| Compound | Symmetry | System | Theory | Result |
|---|---|---|---|---|
| monoclinic ScHf6N | C2/c | - | r2SCAN | mean imaginary relative permittivity ε″ due to interband transitions in the 800–2500 nm range 30.1; volume-normalized absorption cross-section of a small spherical particle in water, averaged over λ = 700–1350 nm 5.0 μm² per μm³; volume-normalized absorption cross-section of a small spherical particle in water, averaged over λ = 400–700 nm 13.7 μm² per μm³ |
| hexagonal Sc7P3 | P63mc | - | r²SCAN+rVV10 | mean imaginary relative permittivity ε″ due to interband transitions in the 800–2500 nm range 34.8; volume-normalized absorption cross-section of a small spherical particle in water, averaged over λ = 700–1350 nm 6.5 μm² per μm³; volume-normalized absorption cross-section of a small spherical particle in water, averaged over λ = 400–700 nm 20.2 μm² per μm³ |
| orthorhombic MnRhSi | Pnma | - | r2SCAN | mean imaginary relative permittivity ε″ due to interband transitions in the 800–2500 nm range 25.4; volume-normalized absorption cross-section of a small spherical particle in water, averaged over λ = 700–1350 nm 4.6 μm² per μm³; volume-normalized absorption cross-section of a small spherical particle in water, averaged over λ = 400–700 nm 14.1 μm² per μm³ |
| NiAs-type titanium monoantimonide | - | - | r2SCAN | mean imaginary relative permittivity ε″ due to interband transitions in the 800–2500 nm range 22.9; volume-normalized absorption cross-section of a small spherical particle in water, averaged over λ = 700–1350 nm 5.61 μm² per μm³; volume-normalized absorption cross-section of a small spherical particle in water, averaged over λ = 400–700 nm 12.8 μm² per μm³ |
| orthorhombic Mn4FeGe | Cmmm | - | r2SCAN | mean imaginary relative permittivity ε″ due to interband transitions in the 800–2500 nm range 36.0; volume-normalized absorption cross-section of a small spherical particle in water, averaged over λ = 700–1350 nm 3.4 μm² per μm³; volume-normalized absorption cross-section of a small spherical particle in water, averaged over λ = 400–700 nm 14.3 μm² per μm³ |
| trigonal ZrZn2Ge2 | P-3m1 | - | r2SCAN | mean imaginary relative permittivity ε″ due to interband transitions in the 800–2500 nm range 24.0; volume-normalized absorption cross-section of a small spherical particle in water, averaged over λ = 700–1350 nm 4.2 μm² per μm³; volume-normalized absorption cross-section of a small spherical particle in water, averaged over λ = 400–700 nm 10.3 μm² per μm³ |
| L10 FePd | P4/mmm | - | r2SCAN | mean imaginary relative permittivity ε″ due to interband transitions in the 800–2500 nm range 19.0; volume-normalized absorption cross-section of a small spherical particle in water, averaged over λ = 700–1350 nm 5.1 μm² per μm³; volume-normalized absorption cross-section of a small spherical particle in water, averaged over λ = 400–700 nm 16.0 μm² per μm³ |
| tetragonal Fe2Zn | I4/mmm | - | r²SCAN+rVV10 | mean imaginary relative permittivity ε″ due to interband transitions in the 800–2500 nm range 15.4; volume-normalized absorption cross-section of a small spherical particle in water, averaged over λ = 700–1350 nm 6.8 μm² per μm³; volume-normalized absorption cross-section of a small spherical particle in water, averaged over λ = 400–700 nm 18.8 μm² per μm³ |
| trigonal Zr2Te3 | P-31c | - | r2SCAN | mean imaginary relative permittivity ε″ due to interband transitions in the 800–2500 nm range 18.6; volume-normalized absorption cross-section of a small spherical particle in water, averaged over λ = 700–1350 nm 8.6 μm² per μm³; volume-normalized absorption cross-section of a small spherical particle in water, averaged over λ = 400–700 nm 15.4 μm² per μm³ |
| tetragonal Ho2Mg | I4/mmm | - | r²SCAN+rVV10 | mean imaginary relative permittivity ε″ due to interband transitions in the 800–2500 nm range 33.8; volume-normalized absorption cross-section of a small spherical particle in water, averaged over λ = 700–1350 nm 6.5 μm² per μm³; volume-normalized absorption cross-section of a small spherical particle in water, averaged over λ = 400–700 nm 16.7 μm² per μm³ |
| monoclinic CuV2Te4 | C2/m | - | r2SCAN | mean imaginary relative permittivity ε″ due to interband transitions in the 800–2500 nm range 17.9; volume-normalized absorption cross-section of a small spherical particle in water, averaged over λ = 700–1350 nm 7.0 μm² per μm³; volume-normalized absorption cross-section of a small spherical particle in water, averaged over λ = 400–700 nm 14.2 μm² per μm³ |
| orthorhombic TaSe5 | Cmcm | - | r2SCAN | mean imaginary relative permittivity ε″ due to interband transitions in the 800–2500 nm range 21.0; volume-normalized absorption cross-section of a small spherical particle in water, averaged over λ = 700–1350 nm 6.0 μm² per μm³; volume-normalized absorption cross-section of a small spherical particle in water, averaged over λ = 400–700 nm 17.8 μm² per μm³ |
| CaScBi | I4/mmm | - | r2SCAN | mean imaginary relative permittivity ε″ due to interband transitions in the 800–2500 nm range 7.8; volume-normalized absorption cross-section of a small spherical particle in water, averaged over λ = 700–1350 nm 6.2 μm² per μm³; volume-normalized absorption cross-section of a small spherical particle in water, averaged over λ = 400–700 nm 8.9 μm² per μm³ |
| orthorhombic SrCu4Si | Cmmm | - | r2SCAN | mean imaginary relative permittivity ε″ due to interband transitions in the 800–2500 nm range 28.8; volume-normalized absorption cross-section of a small spherical particle in water, averaged over λ = 700–1350 nm 4.2 μm² per μm³; volume-normalized absorption cross-section of a small spherical particle in water, averaged over λ = 400–700 nm 28.3 μm² per μm³ |
| orthorhombic Hf2Sb3Te | Pnnm | - | r²SCAN+rVV10 | mean imaginary relative permittivity ε″ due to interband transitions in the 800–2500 nm range 29.4; volume-normalized absorption cross-section of a small spherical particle in water, averaged over λ = 700–1350 nm 4.41 μm² per μm³; volume-normalized absorption cross-section of a small spherical particle in water, averaged over λ = 400–700 nm 10.4 μm² per μm³ |
| orthorhombic La3Ni2Ga3 | Cmcm | - | r2SCAN | mean imaginary relative permittivity ε″ due to interband transitions in the 800–2500 nm range 40.8; volume-normalized absorption cross-section of a small spherical particle in water, averaged over λ = 700–1350 nm 5.6 μm² per μm³; volume-normalized absorption cross-section of a small spherical particle in water, averaged over λ = 400–700 nm 17.8 μm² per μm³ |
| Nb3Cr3N | Fd-3m | - | r2SCAN | mean imaginary relative permittivity ε″ due to interband transitions in the 800–2500 nm range 56.1; volume-normalized absorption cross-section of a small spherical particle in water, averaged over λ = 700–1350 nm 3.4 μm² per μm³; volume-normalized absorption cross-section of a small spherical particle in water, averaged over λ = 400–700 nm 9.8 μm² per μm³ |
| In2BiTe | R-3m | - | r²SCAN+rVV10 | mean imaginary relative permittivity ε″ due to interband transitions in the 800–2500 nm range 17.4; volume-normalized absorption cross-section of a small spherical particle in water, averaged over λ = 700–1350 nm 5.6 μm² per μm³; volume-normalized absorption cross-section of a small spherical particle in water, averaged over λ = 400–700 nm 11.7 μm² per μm³ |
| Sc2BiO | P4/nmm | - | r2SCAN | mean imaginary relative permittivity ε″ due to interband transitions in the 800–2500 nm range 6.1; volume-normalized absorption cross-section of a small spherical particle in water, averaged over λ = 700–1350 nm 3.9 μm² per μm³; volume-normalized absorption cross-section of a small spherical particle in water, averaged over λ = 400–700 nm 11.8 μm² per μm³ |
| B2 ScAl | - | - | r²SCAN+rVV10 | mean imaginary relative permittivity ε″ due to interband transitions in the 800–2500 nm range 18.0; volume-normalized absorption cross-section of a small spherical particle in water, averaged over λ = 700–1350 nm 2.84 μm² per μm³; volume-normalized absorption cross-section of a small spherical particle in water, averaged over λ = 400–700 nm 13.9 μm² per μm³ |
| Nb8Ru | Fmmm | - | r²SCAN+rVV10 | mean imaginary relative permittivity ε″ due to interband transitions in the 800–2500 nm range 48.4; volume-normalized absorption cross-section of a small spherical particle in water, averaged over λ = 700–1350 nm 3.7 μm² per μm³; volume-normalized absorption cross-section of a small spherical particle in water, averaged over λ = 400–700 nm 10.9 μm² per μm³ |
| Heusler ScCu2In | - | - | r²SCAN+rVV10 | mean imaginary relative permittivity ε″ due to interband transitions in the 800–2500 nm range 17.9; volume-normalized absorption cross-section of a small spherical particle in water, averaged over λ = 700–1350 nm 6.3 μm² per μm³; volume-normalized absorption cross-section of a small spherical particle in water, averaged over λ = 400–700 nm 18.0 μm² per μm³ |
| rhombohedral TmIr3Ge7 | R-3c | wavelength: 920, thickness: 10 | r2SCAN | mean imaginary relative permittivity ε″ due to interband transitions in the 800–2500 nm range 15.6 |
| Fe2CoB2 | Cmmm | - | r2SCAN | mean imaginary relative permittivity ε″ due to interband transitions in the 800–2500 nm range 29.7; volume-normalized absorption cross-section of a small spherical particle in water, averaged over λ = 700–1350 nm 7.2 μm² per μm³; volume-normalized absorption cross-section of a small spherical particle in water, averaged over λ = 400–700 nm 14.9 μm² per μm³ |
| rhombohedral Ba2PdGa | R3m | - | r2SCAN | mean imaginary relative permittivity ε″ due to interband transitions in the 800–2500 nm range 29.1; volume-normalized absorption cross-section of a small spherical particle in water, averaged over λ = 700–1350 nm 6.7 μm² per μm³; volume-normalized absorption cross-section of a small spherical particle in water, averaged over λ = 400–700 nm 41.2 μm² per μm³ |
| tetragonal Ni5Zn2Sb | I4/mmm | - | r2SCAN | mean imaginary relative permittivity ε″ due to interband transitions in the 800–2500 nm range 39.5; volume-normalized absorption cross-section of a small spherical particle in water, averaged over λ = 700–1350 nm 4.4 μm² per μm³; volume-normalized absorption cross-section of a small spherical particle in water, averaged over λ = 400–700 nm 22.5 μm² per μm³ |
| cubic Hf6Co16Ge7 | Fm-3m | - | r2SCAN | mean imaginary relative permittivity ε″ due to interband transitions in the 800–2500 nm range 43.8; volume-normalized absorption cross-section of a small spherical particle in water, averaged over λ = 700–1350 nm 4.0 μm² per μm³; volume-normalized absorption cross-section of a small spherical particle in water, averaged over λ = 400–700 nm 13.0 μm² per μm³ |
| tetragonal TiTaC2 | P4/mmm | - | r2SCAN | mean imaginary relative permittivity ε″ due to interband transitions in the 800–2500 nm range 7.9; volume-normalized absorption cross-section of a small spherical particle in water, averaged over λ = 700–1350 nm 11.8 μm² per μm³; volume-normalized absorption cross-section of a small spherical particle in water, averaged over λ = 400–700 nm 12.5 μm² per μm³ |
| tetragonal MgNi4Zn8 | I4/mmm | - | r2SCAN | mean imaginary relative permittivity ε″ due to interband transitions in the 800–2500 nm range 14.4; volume-normalized absorption cross-section of a small spherical particle in water, averaged over λ = 700–1350 nm 5.2 μm² per μm³; volume-normalized absorption cross-section of a small spherical particle in water, averaged over λ = 400–700 nm 16.3 μm² per μm³ |